DFT results

Na5Hf2F13 [No. 12] was studied in derived from our DFT code (r²SCAN) and from the RPA on formation and cohesion (on r²SCAN's orbitals), where its excess of the RPA's formation energy over the functional's equals 0.066 eV per atom. kesterite Ag2ZnGeS4 [No. 82] was studied in derived from our DFT code (r²SCAN) and from the RPA on formation and cohesion (on r²SCAN's orbitals), where its excess of the RPA's formation energy over the functional's equals -0.004 eV per atom. Hf2Be3 [Cmcm] was studied in derived from VASP (r²SCAN) and from the RPA on formation and cohesion (on r²SCAN's orbitals), where its excess of the RPA's formation energy over the functional's equals 0.04 eV per atom. Within derived from our DFT code (r²SCAN) and from the RPA on formation and cohesion (on r²SCAN's orbitals), Na2Pb2Ge2O7 [No. 147] is found to have an excess of the RPA's formation energy over the functional's of -0.041 eV per atom. Within derived from our DFT code (r²SCAN) and from the RPA on formation and cohesion (on r²SCAN's orbitals), orthorhombic SrHfO3 [No. 62] is found to have an excess of the RPA's formation energy over the functional's of -0.008 eV per atom. ScMo2O6 [No. 136] was studied in derived from our DFT code (r²SCAN) and from the RPA on formation and cohesion (on r²SCAN's orbitals), where its excess of the RPA's formation energy over the functional's equals 0.159 eV per atom. CoNiSi4 [No. 123] was studied in derived from our DFT code (r²SCAN) and from the RPA on formation and cohesion (on r²SCAN's orbitals), where its excess of the RPA's formation energy over the functional's equals 0.094 eV per atom. Within derived from our DFT code (r²SCAN) and from the RPA on formation and cohesion (on r²SCAN's orbitals), K2HfF6 [No. 225] is found to have an excess of the RPA's formation energy over the functional's of 0.091 eV per atom. ZrTiC [No. 12] was studied in derived from our DFT code (r²SCAN) and from the RPA on formation and cohesion (on r²SCAN's orbitals), where its excess of the RPA's formation energy over the functional's equals 0.019 eV per atom. Pd6Te [No. 166] was studied in derived from our DFT code (r²SCAN) and from the RPA on formation and cohesion (on r²SCAN's orbitals), where its excess of the RPA's formation energy over the functional's equals -0.025 eV per atom. CaNi2SiP [P4/nmm] was studied in derived from VASP (r²SCAN) and from the RPA on formation and cohesion (on r²SCAN's orbitals), where its excess of the RPA's formation energy over the functional's equals 0.115 eV per atom. defect chalcopyrite ZnGa2Se4 was studied in derived from our DFT code (r²SCAN) and from the RPA on formation and cohesion (on r²SCAN's orbitals), where its excess of the RPA's formation energy over the functional's equals -0.03 eV per atom.